Simulation summary

When Nb6WPt (I4/mmm) is calculated with r²SCAN, the EFG Vzz (Pt) is -4.53 ×10²¹ V/m² and the η of the EFG at Pt is 0.00. We ran r2SCAN+rVV10 with HSE06 band edges on the cubic cesium lead chloride (110)/orthorhombic germanium selenide (001) heterointerface (remark: this method missed its lab check) and found that its Ec(CsPbCl3) - Ec(GeSe) is -0.70 eV. We ran r2SCAN with HSE06 band edges on an Al substitutional on Hf (AlHf) in monoclinic Bi6HfO8(PO4)2 (C2, monoclinic) (in the growth that favours it most) and found that its defect formation energy E^f for a mid-gap Fermi level is -0.23 eV. When tetragonal HfTi4Mn5 (P4/mmm, tetragonal) is calculated with r2SCAN+SOC, the μ_orb of Hf (spins ∥ c) is -0.106 μB and the Hf orbital moment for magnetization along the a axis is -0.057 μB. We ran r²SCAN on monoclinic Ba8PdP2 (C2/m, monoclinic) and found that its E_f is -0.62 eV per atom. We ran r²SCAN on recoil-free γ-ray resonance absorption by iridium-193 in orthorhombic CaLaIrGa (Amm2, orthorhombic) and found that its Ir Mössbauer ΔEQ is -4.67 mm/s, its EFG Vzz (Ir) is -28.4 ×10²¹ V/m² and its η of the EFG at Ir is 0.65. When tetragonal LaCoIrSn2 (P4/nmm, tetragonal) is calculated with r²SCAN, the magnitude of the Co quadrupole coupling constant is 14.3 MHz, the highest nuclear quadrupole resonance frequency of cobalt is 2.90 MHz, the EFG Vzz (Ir) is 3.37 ×10²¹ V/m², the η of the EFG at Ir is 0.86, the magnitude of the Ir quadrupole coupling constant is 66.5 MHz and the highest nuclear quadrupole resonance frequency of iridium is 37.1 MHz. We ran r2SCAN+SOC on GaCrSbO6 (P42nm) and found that its magnetic anisotropy constant K is 0.042 MJ/m³ and its E_MAE is 0.024 meV per magnetic atom. When rhombohedral Hf3Fe8Ir (R3m, rhombohedral) is calculated with r2SCAN+SOC, the μ_orb of Ir (spins ∥ c) is 0.186 μB and the Ir orbital moment for magnetization along the a axis is 0.165 μB. When rhombohedral CuZrNS (R-3m, rhombohedral) is calculated with r²SCAN, the electron Fröhlich coupling constant is 0.935, the polaron binding energy E_pol (electron) is 49 meV and the electron polaron mass is 1.0 m_0. We ran HSE06+SOC on monoclinic Ba2P7Cl (P21/m, monoclinic) and found that its σ/τ (undoped, 900 K) is 2.7e-05 ×10¹⁸ per Ω m s. When tetragonal CrRh4IrGa2 (P4/mmm, tetragonal) is calculated with r2SCAN+SOC, the μ_orb of Cr (spins ∥ c) is 0.003 μB, the orbital magnetic moment of chromium with spins along [110] is 0.013 μB and the orbital magnetic moment of rhodium with spins along [110] is 0.009 μB. We ran r2SCAN+U on quadruple perovskite CaCu3Mn4O12 (Im-3) (at 600 K) and found that its heat-carrier mean free path (median) is 30 nm and its median relaxation time of heat-carrying phonons is 6.2 ps. When interstitial Al (Al_i) in non-crystalline O-Sr-Ti (20 at.% Sr and 20 at.% Ti, balance O) (mean over sites) is calculated with HSE06 (remark: this method missed its lab check; a learned potential made the glass; only 3 of 6 sites gave a value), the vertical charge transition level above the VBM, charge +2 to +3 is 1.68 eV and the Ec − E_vert(+2→+3) is 3.13 eV. When Pnma LaYO3(100) on Pna21 BiInO3(010) is calculated with r2SCAN+rVV10 with HSE06 band edges, the Ec(LaYO3) - Ec(BiInO3) is 2.09 eV. We ran r²SCAN on monoclinic CoFeTe4 (P21/c, monoclinic) and found that its magnetization M is 0.50 μ_B/atom. When triclinic PtAu7Zn4 (P-1, triclinic) is calculated with r²SCAN, the EFG Vzz (Pt) is 9.39 ×10²¹ V/m² and the η of the EFG at Pt is 0.74. We ran r2SCAN+rVV10 on the monolayer palladium diselenide/silver(110) interface (remark: the sheet didn't stay whole) and found that its vacuum level shift on adding the 2D layer is 0.544 eV. We ran r2SCAN shifted to the HSE06 gap on trigonal Sr3Fe(CN)3 (P-3, trigonal) and found that its computed blueshift of the absorption onset from the bandgap is 0.47 eV, its E_onset (direct absorption, α = 10/μm) is 1.37 eV, its direct-transition absorption coefficient α(589 nm) is 2.7 per μm and its ideal solar cell efficiency η (thickness L = 0.5 μm, direct absorption) is 17.7 %. When MnZn2 (P-62m) is calculated with r2SCAN+SOC, the μ_orb of Mn (spins ∥ c) is 0.009 μB and the Mn orbital moment for magnetization along the a axis is 0.007 μB. When Cs2Cu3IrF12 (R-3m) is calculated with r2SCAN+U, the EFG Vzz (Ir) is -47.1 ×10²¹ V/m², the η of the EFG at Ir is 0.04, the magnitude of the Ir quadrupole coupling constant is 929 MHz and the highest nuclear quadrupole resonance frequency of iridium is 465 MHz. When K3Sr2IrO6 (C2/m) is calculated with r²SCAN, the EFG Vzz (Ir) is 21.0 ×10²¹ V/m² and the η of the EFG at Ir is 0.07. When hexagonal iron diboride (FeB2) (P63/mmc, hexagonal) is calculated with r2SCAN+SOC, the magnetic anisotropy constant K is 1.16 MJ/m³ and the E_MAE is 0.17 meV per magnetic atom. When YV4Fe8 (I4/mmm) is calculated with r2SCAN+SOC, the magnetic anisotropy constant K is 0.24 MJ/m³, the E_MAE is 0.022 meV per magnetic atom, the μ₀H_a is 0.83 T, the hardness parameter κ is 0.75 and the theoretical limit of the magnetic energy product (BH)_max is 106 kJ/m³. When orthorhombic Zr3IrAl3 (Cmcm, orthorhombic) is calculated with r²SCAN, the average partial charge on iridium by Bader partitioning is -3.37 e and the average partial charge on aluminum by Bader partitioning is -0.10 e. We ran r2SCAN with HSE06 band edges on Cr on Hf's site in Hf3GeO8 (P-43m) (in the growth that favours it most) and found that its defect formation energy E^f for a mid-gap Fermi level is 1.01 eV. When sodalite-type Li4Al3Si3O12Cl is calculated with r²SCAN, the largest component of the Pockels tensor is 0.14 pm/V, the max. electro-optic FOM (n³r) is 0.51 pm/V and the maximum electro-optic figure of merit n³r/ε (ε along the field) is 0.10 pm/V. We ran r2SCAN with HSE06 band edges on interstitial O in wolframite-type ScTaO4 (P2/c) and found that its charge-state transition level (2+/3+) referenced to the VBM is 0.63 eV. We ran r2SCAN+SOC on monoclinic Ni2FeSe4 (C2/m, monoclinic) and found that its nickel orbital moment m_orb for the [1 0 −0.18] spin direction is 0.051 μB, its iron orbital moment m_orb for the [1 0 −0.18] spin direction is 0.086 μB and its Fe orbital moment for magnetization along the b axis is 0.075 μB. We ran r2SCAN+SOC on tetragonal Hf3VPd12 (P4/mmm, tetragonal) and found that its magnetic anisotropy constant K is -0.044 MJ/m³ and its E_MAE is -0.068 meV per magnetic atom. We ran r²SCAN on recoil-free γ-ray resonance absorption by iridium-193 in tetragonal PrIr4B4 (P42/n, tetragonal) and found that its Ir Mössbauer ΔEQ is -1.99 mm/s, its EFG Vzz (Ir) is -11.8 ×10²¹ V/m² and its η of the EFG at Ir is 0.76. When MgZnTe2 (I-42d) is calculated with r2SCAN+rVV10 and r2SCAN, the effective mass of the hole polaron is 0.82 m_0.